1. non-crystalline SiO2 with 4.1 surface OH groups per square nanometer, dimethylbis(methylcyclopentadienyl)hafnium adsorbed on a full inhibitor layer of (dimethylamino)trimethylsilane (bound by SiMe3(NMe2) + H* → SiC3H9* + C2H7N; 2.8 per nm²), less one molecule per cell,, 1.45 nm² periodic slab model: r2SCAN+rVV10 (remark: one patch of a glass that a learned potential made; the slab has a lower form) shortest adsorbate–surface H–O distance (H of the adsorbate, O of the surface) 2.38 Å, h(Hf) of the precursor above the uppermost heavy atom of the unperturbed layer 2.2 Å, net Bader charge on the adsorbed molecule 0.01 e